Calculated properties

Q: What does HSE06 ΔSCF give for an added Cl atom (bonded to 1 Ge at 2.11 Å; 0.9 Å into the amorphous HfO2 from the interface) at a Ge dangling bond (backed by two Ge and one O) with added Cl (charge 0; 0.1 Å into the amorphous HfO2 from the interface) in a stack of HfO2 on Ge(001) (remark: atoms' shifts narrowly missed their lab check; one small model of the interface)?
A: The Cl 2p3/2 peak position in binding energy (zero at the Ge VBM, one-point experimental calibration) is 198.34 eV.

Q: What does LC-ωPBE-D3(BJ)/SMD//B3LYP-D4 give for HF-mediated In–As bond scission in the InAs model cluster In(OH)2(H2O)-AsH2 in water (explicit solvation +1 H₂O, etchant 1 mol·L⁻¹, initial binding of the incoming group at the metal) (remark: this method missed its lab check; the metal has fewer neighbors than in many solids, so may react far more easily than its film; the metal may hold too few waters; ωB97M-V's barriers on metals are below measured ones)?
A: The activation free energy at 25 °C (largest rise from the reactants or any earlier minimum) is 81.8 kJ/mol and the common logarithm of the transition-state theory (TST) rate per bond per second in 1 molar etchant at 25 °C is -1.5.

Q: What does r2SCAN molecular dynamics give for one impact of a neutral 25 eV Xe atom on Si(100)-(2×1) surface with all dimers doubly occupied by Br (one per dimer atom) (normal incidence, aim point 0.1 Å from the highest-lying Si, line–atom distances 0.77 Å (Br, 2.1 Å above top) and 0.10 Å (Si, at top), 0 K slab) (remark: not checked against measurements; one trajectory, not a mean)?
A: The final translational energy E_f of scattered Xe is 1.75 eV, the kinetic energy of reflected xenon normalised to its impact energy (E/E0) is 7.0 %, the Xe reflection angle (from the surface normal) is 26 degrees and the angle between the incoming and outgoing velocity vectors of the reflected xenon is 154 degrees.

Q: What does r2SCAN+rVV10 give for the short-circuited Mo(110)/Pca2_1-ZrO2(001)/Mo(110) heterostructure (8 cation planes thick, bcc Mo strained to fit the film, abrupt single-domain model, polarization counted from cubic fluorite, with 1/2 O removed and 1/2 N added for each outermost cation at its top interface, polarized away from the top interface) (remark: not checked against measurements)?
A: The zero-field Pz of the mid-film structure (cubic fluorite reference) is 55.0 μC/cm2, the electric displacement field (D) at the film midplane is 55.2 μC/cm2, the out-of-plane strain ε33 at the film's midplane (reference: bulk at the same in-plane lattice) is -0.2 % and the average out-of-plane polar off-centering of cations relative to anions in the bulk is 0.29 angstrom.

Q: What does ωB97M-V/SMD//B3LYP-D4 give for the intermediate in the aqueous cleavage of the Si-Ge bond of Si(GeH3)3-GeH3 (a cluster model of SiGe) by HF2⁻ with NH4⁺ (3 further explicit waters, etchant at 1 mol/L, its parts already together, direct path with no adduct; at this point: with the bond broken and a new group on the center)?
A: The WBI of the Si–Ge bond to the leaving group is 0.05, the IAO charge on the central Si atom is 0.63 e, the IAO partial charge of the leaving germanium atom is -0.28 e and the Wiberg bond order (WBO) of the new silicon–fluorine bond is 0.55.

Q: What does r2SCAN+rVV10 give for H-covered Ag(111) at a coverage of 1.2 H atoms/nm², starting from the clean surface (surface area of 0.86 nm² per cell) (remark: this method missed its lab check on level shifts)?
A: The work function is 4.53 eV and the modification-induced work function change, ΔΦ is 0.03 eV.

Q: What does PBEsol on HSE06 geometries give for Pd substituting for Zn (Pd_Zn) in ZnO (charge +1, spin 3/2, about C3v symmetry, nucleus: O with 4 Zn at 1.95 to 1.98 Å, 4.99 Å from the atom with the most spin, mean of 6 alike)?
A: The ¹⁷O isotropic hyperfine coupling constant is -0.88 MHz, the ¹⁷O anisotropic HFCC A_aniso (A∥ = A_iso + 2A_aniso) is -0.80 MHz, the quadrupolar coupling constant χ of oxygen-17 is -0.33 MHz and the spin-up minus spin-down electron count in the atom's Voronoi cell is 0.013 electrons.

Q: What does HSE06 on r2SCAN geometries give for an In atom (bonded to 5 O; 3.03 Å from the defect) at interstitial H (charge -1; as a hydroxyl; nearest metals Zn at 2.5 Å, Zn at 2.7 Å, In at 2.8 Å, In at 2.8 Å and In at 3.0 Å) in amorphous indium zinc oxide with an atomic In:Zn ratio of 1:1 (remark: such values missed their lab check, which had only other elements; a learned potential made the glass; it may ionize in a larger cell; metals trap two of the electrons, and in HSE06 such forms are almost never as stable as charge +1; the sign means little, as η is near 1)?
A: The QCC C_Q for In-115 is -173 MHz.

Task: estimate the ωB97M-V/SMD//B3LYP-D4 with no outer waters result for the aqueous conversion of [TeO(C2H5NO2)(OH)2] (seesaw, singlet, ligand bound by 1 carboxyl O, protonated at amine N) to [TeO(C2H4NO2)(OH)] (seesaw, singlet, ligand bound by 1 amine N and 1 carboxyl O) (balanced by liquid water; ligand, in any protonation state: glycinate) (remark: not checked against measurements).
Answer: ΔG° at 25 °C 20.0 kJ/mol

Task: estimate the PBEsol on r2SCAN+rVV10 geometries result for a free-standing (101) slab of monoclinic (P21/c) ZrO2 with 8 cation layers (surface loading of 2 H2O for every 42 Å² of each face) (remark: the same calculation in r2SCAN+rVV10 missed its lab check).
Answer: surface energy (mean of both faces, relative to the crystal and free H2O at 0 K) 0.28 J/m2 and [E(slab + n H2O) − E(bare slab) − n E(H2O)]/n -1.725 eV

Q: What does rev-vdW-DF2//r2SCAN+rVV10 give for the etch step *Al + *NH2 + HCl(g) → *Al-Cl + NH3(g) (HCl turning NH2 into NH3; once the site has reacted with 1 HCl) on (10-10) surface of AlN with one OH bonded to each outermost aluminum atom and one H to each outermost nitrogen atom (simulation cell of 0.93 nm²) (remark: not checked against measurements; a better way to the gas may need less; includes a rearrangement after desorption; includes the relief of any strain from the step before; other bonds change too; the surface is metastable, as it has a lower form)?
A: The E_des of the gaseous product is 0.16 eV.

Q: What does r2SCAN+rVV10 give for a bilayer of WSiGeN4 (N-Ge-N-W-N-Si-N from the bottom) on WSi2N4 in AbBcBbA BcCaCcB stacking (site order bottom to top, uppercase = anion, coherently strained layers) (remark: not checked against measurements)?
A: The distance from the top atomic plane of the lower layer to the bottom atomic plane of the upper layer is 2.916 angstrom, the Δφ (electrostatic potential in vacuum, above minus below) is 682.2 mV, the interlayer shear mode (SM) frequency for rigid layers is 16.2 cm⁻¹, the layer-breathing phonon frequency with the layers treated as rigid is 27.6 cm⁻¹ and the interlayer charge transfer (electrons moved from the lower to the upper layer) is -2.49 ×10¹² cm⁻².

Task: estimate the rev-vdW-DF2 result for Ir(CH2CHCH)(ads) → Ir(ads) + CH2CHCH(ads) on IrSi(011) (b < a < c), Si termination, Si precoverage 15.3 nm⁻² (in-plane cell area 1.57 nm²) (remark: this method missed its lab check on clean surfaces' barriers; the surface itself rearranges; the layer is metastable; the barrier may be too low, as DFT didn't follow the whole path).
Answer: coverage-induced shift of the transition-state energy from its clean-surface value, both relative to the gas phase -2.05 eV

Q: What does transition-state theory on RPBE//r2SCAN+rVV10 give for the reaction O-Si(OEt)3* + N2H4 → O-Si(OEt)2(NHNH2)* + EtOH (co-reactant's ligand exchange; following O-H* + Si(OEt)4 → O-Si(OEt)3* + EtOH; the grafted Si is bonded to one O of the surface) on α-cristobalite SiO2(101) with a single-silanol density of 4.9 nm⁻² (in-plane supercell area of 1.63 nm²) (remark: r2SCAN+rVV10 missed its lab check on barriers; a higher saddle may lie on the way)?
A: The lg(k/s⁻¹) for passage over the barrier from the adsorbed state at 300 °C is -0.4 and the lg(k/s⁻¹) for passage over the barrier from the adsorbed state at 400 °C is 1.3.

Q: What does r²SCAN give for As-site O at the As-core Frank partial dislocation of vacancy character in GaAs (space group F-43m) (1/3⟨111⟩ partial dislocation, line along ⟨110⟩, fault in the (111) plane, core configuration of lowest energy found, periodic images of the defect 16.0 Å apart along the line) (remark: not checked against measurements; includes the potential of a charged line, which depends on the cell)?
A: The ε(+2/+1) − E_VBM,bulk at the core is 0.24 eV and the ε(+1/-1) − E_VBM,bulk at the core is 0.65 eV.

Task: estimate the r²SCAN result for a Zn atom (bonded to 4 O; to 5 O without the defect; 3.78 Å from the defect) at interstitial H (charge -1; as H on metal; nearest metals Ga at 1.5 Å, Zn at 2.1 Å, Ga at 2.7 Å, Zn at 2.9 Å and Ga at 3.1 Å) in amorphous gallium zinc oxide with an atomic Ga:Zn ratio of 1:1 (remark: such values missed their lab check; a learned potential made the glass; usually not the lowest form at this charge).
Answer: ⁶⁷Zn quadrupolar coupling constant C_Q 41.1 MHz and EFG tensor asymmetry 0.69

Q: What does PBEsol on HSE06 geometries give for an O vacancy with added 2 H (charge 0; 0.7 Å into the amorphous Al2O3 from the interface at the Ga face (0001) of GaN; nearest its centre are H at 0.9 Å, H at 1.4 Å and Ga at 1.6 Å) in a stack of Al2O3/GaN(0001) interface (remark: atoms' shifts narrowly missed their lab check; one small model of the interface; the glass has partly ordered)?
A: The initial-state contribution to the defect-induced N 1s binding-energy shift of an atom 2.9 Å from the defect's center is -0.03 eV, the defect-induced ΔEB(O 1s) (initial state, one atom 2.9 Å from the defect center, lower of 2 distinct values there) is -0.46 eV, the defect-induced O 1s BE shift without final-state effects (one atom 2.9 Å from the defect center, higher signed value of the 2 site types there) is 0.08 eV, the initial-state contribution to the defect-induced Ga 2p binding-energy shift of an atom 3.0 Å from the defect's center is -0.13 eV, the initial-state contribution to the defect-induced Al 2p binding-energy shift of an atom 3.2 Å from the defect's center is -0.17 eV and the initial-state contribution to the defect-induced N 1s binding-energy shift of an atom 3.2 Å from the defect's center is -0.11 eV.

Task: estimate the PBEsol on HSE06 geometries result for Tc substituting for Si (Tc_Si) in 4H-SiC (4H polytype, +1 charge state, spin-1, cubic (k) Si site, roughly C3v symmetry).
Answer: spin population summed over all C atoms 0.34 electrons, spin population summed over all Si atoms 0.31 electrons and spin population summed over all Tc atoms 1.35 electrons

Q: What does LAK on r2SCAN geometries give for a Ga atom (with a share of the trapped electrons; neighbours O at 1.87, 1.88 and 1.95 Å; nearest metal In at 2.68 Å; 1.64 Å from the defect) at an O vacancy (charge 0; the missing O was bonded to 1 In and 2 Ga; nearest metals Ga at 1.6 Å, In at 1.7 Å, Ga at 2.2 Å, Zn at 2.9 Å and In at 3.1 Å) in amorphous In-Ga-Zn oxide (In:Ga:Zn = 2:3:1) (remark: such values missed their lab check; a learned potential made the glass)?
A: The gallium-71 quadrupolar coupling C_Q is 17.9 MHz and the EFG tensor asymmetry is 0.82.

Q: What does HSE give for Mn substituting for Ga (Mn_Ga) in GaN (charge +1, spin 3/2, about Cs symmetry, nucleus: Mn with 4 N at 1.87 to 1.91 Å, part of the defect and with the most spin) (remark: transition-metal guests' couplings missed their lab check; the orbital term is left out, and may be large)?
A: The isotropic ⁵⁵Mn HFC a_iso is -86.3 MHz and the ⁵⁵Mn anisotropic hyperfine coupling b (A∥ = a + 2b) is -27.9 MHz.

Q: What does rev-vdW-DF2 give for Hf(MeCp)N adsorbed on Hf/N-terminated HfN(100)?
A: The nearest surface N distance from adsorbate Hf is 2.15 angstrom, the minimum Hf-Hf bond length between adsorbate and surface is 3.00 angstrom, the nearest surface Hf distance from adsorbate C is 2.87 angstrom, the nearest surface Hf distance from adsorbate N is 1.95 angstrom, the maximum Hf–C bond distance in the adsorbate is 2.74 angstrom and the longest carbon-carbon bond length in the adsorbate is 1.50 angstrom.

Task: estimate the LAK on r2SCAN+rVV10 geometries result for 2H-MoS2 (P63/mmc) with Se on 2.08% of the S sites (7.7×10²⁰ cm⁻³) (bulk layered crystal, periodic array of neutral dopants, at the undoped r2SCAN+rVV10 lattice, no spin-orbit coupling) (remark: the same calculation in HSE06 missed its lab check).
Answer: calculated Eg(doped) − Eg(undoped), taken between host-like band edges -0.008 eV

Q: What does r2SCAN+rVV10 give for the band of the bend of OH bonded to two Hf (the highest in wavenumber of 4 such; one mode per cell) at the reacting site before the step O-H* + O-MoO2Cl* → (O)2MoO2* + HCl (earlier: MoO2Cl2 binds at O-H and loses Cl as HCl) on hydroxylated monoclinic HfO2(-111) with terminal and bridging OH densities of 2.3 and 2.3 nm⁻² respectively (in-plane cell area of 1.3 nm²) (remark: such values missed their lab check in r2SCAN+rVV10; other bonds also changed, which the equation doesn't show)?
A: The harmonic frequency is 1036 cm⁻¹ and the harmonic freq. (deuterated, H → D) is 753 cm⁻¹.

Task: estimate the rev-vdW-DF2 result for the band of the bend of SiH bonded to two Cl and N (mixed with the symmetric Si-N stretch of NH bonded to two Si; skeletal bend at SiH bonded to two Cl and N; the lower in wavenumber of 2 such; one mode per cell) at the reacting site after the step N-H* + SiHCl3 → N-SiHCl2* + HCl on β-Si3N4(0001) covered with NH2 (6.0 nm⁻²) and NH (6.0 nm⁻²) (in-plane cell area of 1.5 nm²) (remark: such values missed their lab check in r2SCAN+rVV10; the product may have lower forms).
Answer: harmonic frequency 771 cm⁻¹

Task: estimate the r2SCAN-D4/SMD//B3LYP-D4 result for the aqueous oxidation of the Si-As bond of SiF3-AsH2 (a cluster model of arsenic-doped silicon) by HO2⁻ (3 further explicit waters, etchant at 1 mol/L, multistep oxidation) (remark: this method missed its lab check; the change with temperature is unreliable).
Answer: common logarithm of the transition-state theory (TST) rate per bond per second in 1 molar etchant at 80 °C 8.2

Task: estimate the r²SCAN result for the bcc Mo Σ19 (116)[1-10] symmetric tilt grain boundary containing Fe (one solute per 0.61 nm² of boundary area) (remark: not checked against measurements).
Answer: surface binding energy of the solute relative to a substitutional site in bulk Mo, negative for binding, at the most stable site on either fracture surface -0.97 eV

Task: estimate the G0W0@ωB97X-D3(BJ)//ωB97X-D3(BJ) result for gaseous BMe2(NCO) (name: (isocyanato)dimethylborane).
Answer: IE of occupied level 1, numbered from the top with degenerate levels merged 10.7 eV, IE of occupied level 2, numbered from the top with degenerate levels merged 11.6 eV, IE of occupied level 3, numbered from the top with degenerate levels merged 12.6 eV, IE of occupied level 4, numbered from the top with degenerate levels merged 13.5 eV, IE of occupied level 5, numbered from the top with degenerate levels merged 14.0 eV and IE of occupied level 6, numbered from the top with degenerate levels merged 14.3 eV

Task: estimate the rev-vdW-DF2 result for C2H5-precovered (5.0 nm⁻²), Al-terminated Al3Ta(110) with adsorbed TaBr5 (in-plane cell area 1.4 nm²) (remark: this method missed its lab check on clean surfaces; it binds differently on the clean surface).
Answer: weakening of adsorption relative to the clean surface (positive if weaker) 1.84 eV

Task: estimate the LDA on r2SCAN+rVV10 geometries result for a shorted MIM capacitor with a wurtzite Al0.67Sc0.33N(0001) dielectric and Mo(110) electrodes (8 cation planes thick, ordered alloy with zigzag chains of the rarer cation, bcc Mo strained to fit the film, single domain, with 1/3 O added for each outermost cation at its top interface) (remark: not checked against measurements; an interface reacted).
Answer: average electron barrier of the two contacts, poled up minus poled down -0.27 eV and Eup − E_down per unit area -0.61 J/m2

Task: estimate the r²SCAN result for a Ga atom (bonded to 4 O; to 5 O without the defect; 2.28 Å from the defect) at an O vacancy (charge +2; the missing O was bonded to 1 In, 1 Ga and 2 Zn; nearest metals Zn at 2.2 Å, Ga at 2.3 Å, Zn at 2.4 Å, In at 2.6 Å and Zn at 3.4 Å) in amorphous InGaZnO_x (In/Ga/Zn molar ratio 2/1/3) (remark: such values missed their lab check; a learned potential made the glass).
Answer: gallium-71 quadrupolar coupling C_Q 17.6 MHz and EFG tensor asymmetry 0.84

Q: What does ωB97X-D3(BJ) give for the insertion reaction BCl3 + GeH2 → BCl2GeH2Cl in the gas phase?
A: The B Hirshfeld charge (product) is 0.08 e and the Ge Hirshfeld charge (product) is 0.27 e.

Q: What does RPBE//r2SCAN+rVV10 give for the removal of one surface atom as CCl4(g) on initially bare diamond(100), with symmetric dimers (2×1), after adsorbing 11.9 Cl per nm² (1.01 nm² cell) (remark: not checked against measurements; an upper bound; its electronic state is in doubt; r2SCAN+rVV10's magnetism here may be an artefact)?
A: The removal energy at the easiest site found, with any ligands taken from the surface is -0.43 eV.